First-principles data

Crystal; Theory; Remark; Thermodynamic threshold (T = 0 K) [eV]
gas-phase ion-pair formation e⁻ + Y(OMe) → Y⁺ + OCH3⁻ + e⁻; r2SCAN-D4//ωB97X-D3(BJ); "not checked against measurements; a ground state's spin is unsure"; 9.53
gas-phase dissociative electron attachment e⁻ + SbH2(OiPr) → SbH(OiPr) + H⁻; B2GP-PLYP-D3(BJ)//ωB97X-D3(BJ); not checked against measurements; 2.12
gas-phase dissociative ionization e⁻ + ScH(OMe)2 → Sc(OMe)2⁺ + H + 2 e⁻; B2GP-PLYP-D3(BJ)//ωB97X-D3(BJ); not checked against measurements; 8.70
gas-phase dissociative electron attachment e⁻ + MoCpH(CO) → MoH(CO)⁻ + Cp; r2SCAN-D4//ωB97X-D3(BJ); "not checked against measurements; a ground state's spin is unsure"; 2.68
the gas-phase dissociative ionization e⁻ + Si(iPr)F3 → SiF3 + iPr⁺ + 2 e⁻; ωB97M-V//ωB97X-D3(BJ); not checked against measurements; 11.31
dissociation of an isolated CF3Cl molecule into CF3 and Cl⁻ upon capture of a free electron; PBE0-D3(BJ)//ωB97X-D3(BJ); not checked against measurements; 0.10
the gas-phase dissociative ionization e⁻ + SiMe4 → SiMe3 + CH3⁺ + 2 e⁻; r2SCAN-D4//ωB97X-D3(BJ); not checked against measurements; 13.77
the gas-phase dissociative electron attachment e⁻ + SbH2(NMe2) → SbH2 + NMe2⁻; PBE0-D3(BJ)//ωB97X-D3(BJ); not checked against measurements; 1.53